- hydroxylated monoclinic HfO2(-111) surface (2.3 terminal OH/nm², 2.3 bridging OH/nm²), surface O atom (bonded to 2 Hf, and to Ti of the adsorbate; 0.7 Å below the adsorbate-free surface's top heavy atom) beside the adsorbed product of the step O-H* + O-Ti(OiPr)3* → (O)2Ti(OiPr)2* + iPrOH (earlier: Ti(OiPr)4 binds at O-H and loses OiPr as iPrOH), adsorbed at a surface density of 0.76 × 10¹⁴ per cm²: r2SCAN on r2SCAN+rVV10 geometries (remark: the product may have lower forms) Bader charge on O in the ground state -1.26 e, final-state partial charge on O from Bader analysis, including the charge of the core hole -0.78 e
- amorphous In-Ga-Zn oxide (In:Ga:Zn = 2:1:1), O atom (bonded to 1 In, 1 Ga and 1 Zn; 4.00 Å from the defect) at an O vacancy with one H 2.6 Å away (charge -1; as H on metal; the missing O was bonded to 2 In and 2 Zn; the metals nearest to the vacant site are Zn at 1.6 Å, In at 1.9 Å, In at 2.1 Å, Zn at 2.5 Å and Zn at 3.5 Å): r2SCAN (remark: not checked against measurements; a learned potential made the glass; metals trap two of the electrons, and in HSE06 such forms are almost never as stable as charge +1; without the cell's charged background, about 0.2 eV higher per unit of positive charge; with the core hole its sign may differ) initial-state ΔBE(O 1s) vs. the O mean in the defect-free film -0.67 eV, initial-state contribution to the O 1s binding energy shift, referenced to the same atom with no defect present -0.19 eV